First-principles data

| Crystal | System | Theory | Remark | Result |
|---|---|---|---|---|
| a 4-atom Cu cluster on α-cristobalite SiO2(101) with 4.9 F per nm² | lowest form found, unreacted with the surface | r2SCAN+rVV10 | this method missed its lab check | per-atom dissociation energy of the supported cluster into isolated adatoms 1.69 eV; energy to remove one atom from the cluster as an isolated adatom 2.67 eV; E/atom above the bulk metal 2.22 eV; energy released per atom on forming the adsorbed cluster from free gas-phase atoms (positive if exothermic) 1.92 eV; E_frag (2 + 2 atoms, fragments adsorbed) 1.82 eV |
| 4-atom Cu cluster on the bare m-HfO2(-111) surface | lowest-lying isomer found, unreacted with the support | rev-vdW-DF2 | the same calculation in r2SCAN+rVV10 missed its lab check | per-atom dissociation energy of the supported cluster into isolated adatoms 1.07 eV; energy to remove one atom from the cluster as an isolated adatom 1.69 eV; E/atom above the bulk metal 1.27 eV; energy released per atom on forming the adsorbed cluster from free gas-phase atoms (positive if exothermic) 2.33 eV; E_frag (2 + 2 atoms, fragments adsorbed) 0.69 eV |
| 4-atom Rh cluster on TiN(111) terminated by a complete NH layer at the positions of the next N layer | lowest-lying isomer found, unreacted with the support | r2SCAN+rVV10 | this method missed its lab check; rests on an intact structure that is metastable against reacting with the surface; an idealized termination | per-atom dissociation energy of the supported cluster into isolated adatoms 0.80 eV; energy to remove one atom from the cluster as an isolated adatom 1.77 eV; E/atom above the bulk metal 2.71 eV; energy released per atom on forming the adsorbed cluster from free gas-phase atoms (positive if exothermic) 3.07 eV; E_frag (2 + 2 atoms, fragments adsorbed) 2.66 eV |
| Ru_n cluster (n = 2) on Si(100)-(2×1) precovered with one OH + H pair per dimer, all OH on a single side of the dimer row | lowest-energy isomer located, incl. any surface reaction | rev-vdW-DF2 | the same calculation in r2SCAN+rVV10 missed its lab check; an atom lies within the surface; it reacts with the surface, and a lower structure may well be missing | per-atom dissociation energy of the supported cluster into isolated adatoms 0.23 eV; E/atom above the bulk metal 1.49 eV; energy released per atom on forming the adsorbed cluster from free gas-phase atoms (positive if exothermic) 5.67 eV |
| a 2-atom Pd cluster on hydroxylated α-Al2O3(0001), with 15.3 bridging OH per nm² | lowest form found, unreacted with the surface | PBEsol | the same calculation in r2SCAN+rVV10 missed its lab check | per-atom dissociation energy of the supported cluster into isolated adatoms 0.14 eV; energy to remove one atom from the cluster as an isolated adatom 0.29 eV; E/atom above the bulk metal 2.97 eV; energy released per atom on forming the adsorbed cluster from free gas-phase atoms (positive if exothermic) 1.47 eV |
| copper cluster (n = 5) on a bare TaN(100) substrate in the distorted cubic phase | lowest-lying isomer found, unreacted with the support | RPBE | the same calculation in r2SCAN+rVV10 missed its lab check; a soft, vacancy-free slab, unlike the real crystal; the flat form isn't level | per-atom dissociation energy of the supported cluster into isolated adatoms 0.53 eV; energy to remove one atom from the cluster as an isolated adatom 0.63 eV; E/atom above the bulk metal 0.79 eV; energy released per atom on forming the adsorbed cluster from free gas-phase atoms (positive if exothermic) 2.25 eV; E_frag (3 + 2 atoms, fragments adsorbed) 1.08 eV |
| 6-atom Ir nucleus on a Cu(111) substrate | lowest-lying isomer found, unreacted with the support | PBEsol | the same calculation in r2SCAN+rVV10 missed its lab check; a larger cell may hold a lower, longer shape | per-atom dissociation energy of the supported cluster into isolated adatoms 1.81 eV; energy to remove one atom from the cluster as an isolated adatom 2.94 eV; E/atom above the bulk metal 1.67 eV; energy released per atom on forming the adsorbed cluster from free gas-phase atoms (positive if exothermic) 6.71 eV; E_frag (4 + 2 atoms, fragments adsorbed) 3.34 eV; E_frag (3 + 3 atoms, fragments adsorbed) 3.90 eV |
| cluster of 3 indium atoms on the ruthenium (0001) surface with a quarter monolayer of oxygen ordered (2×2) in hcp hollow sites | lowest-lying isomer found, unreacted with the support | RPBE | the same calculation in r2SCAN+rVV10 missed its lab check; a cluster fell apart in this method; the heaped form may be barely stable, or a saddle | per-atom dissociation energy of the supported cluster into isolated adatoms -0.01 eV; energy to remove one atom from the cluster as an isolated adatom -0.02 eV; energy released per atom on forming the adsorbed cluster from free gas-phase atoms (positive if exothermic) 2.37 eV |
| adsorbed tungsten cluster of 6 atoms on single-layer WSe2 | lowest-lying isomer found, unreacted with the support | rev-vdW-DF2 | the same calculation in r2SCAN+rVV10 missed its lab check; rests on an intact structure that is metastable against reacting with the surface | per-atom dissociation energy of the supported cluster into isolated adatoms 4.13 eV; energy to remove one atom from the cluster as an isolated adatom 5.53 eV; E_frag (4 + 2 atoms, fragments adsorbed) 6.44 eV |
| 5-atom Cu cluster on bare β-Si3N4(0001) | lowest-lying isomer found, unreacted with the support | PBEsol | the same calculation in r2SCAN+rVV10 missed its lab check; the program warned about an electronic state; the surface is metastable, as it has a lower form | per-atom dissociation energy of the supported cluster into isolated adatoms 0.24 eV; energy to remove one atom from the cluster as an isolated adatom 0.40 eV; E/atom above the bulk metal 0.23 eV; energy released per atom on forming the adsorbed cluster from free gas-phase atoms (positive if exothermic) 3.85 eV; E_frag (3 + 2 atoms, fragments adsorbed) 0.71 eV |
| adsorbed gold cluster of 2 atoms on single-layer MoS2 | lowest-lying isomer found, unreacted with the support | HSE06+D3(BJ)//r2SCAN+rVV10 | the same calculation in r2SCAN+rVV10 missed its lab check | per-atom dissociation energy of the supported cluster into isolated adatoms 0.91 eV; energy to remove one atom from the cluster as an isolated adatom 1.83 eV; energy released per atom on forming the adsorbed cluster from free gas-phase atoms (positive if exothermic) 1.86 eV |
| a 6-atom In cluster on W(110) | lowest form found, unreacted with the surface | PBEsol | the same calculation in r2SCAN+rVV10 missed its lab check; a larger cell may hold a lower, longer shape | per-atom dissociation energy of the supported cluster into isolated adatoms 0.26 eV; energy to remove one atom from the cluster as an isolated adatom 0.32 eV; energy released per atom on forming the adsorbed cluster from free gas-phase atoms (positive if exothermic) 3.57 eV; E_frag (4 + 2 atoms, fragments adsorbed) 0.40 eV; E_frag (3 + 3 atoms, fragments adsorbed) 0.50 eV |
| a 6-atom Sb cluster on monolayer h-BN | lowest form found, unreacted with the surface | rev-vdW-DF2 | the same calculation in r2SCAN+rVV10 missed its lab check | per-atom dissociation energy of the supported cluster into isolated adatoms 2.31 eV; energy to remove one atom from the cluster as an isolated adatom 2.83 eV; energy released per atom on forming the adsorbed cluster from free gas-phase atoms (positive if exothermic) 2.48 eV; E_frag (4 + 2 atoms, fragments adsorbed) 1.13 eV; E_frag (3 + 3 atoms, fragments adsorbed) 2.63 eV |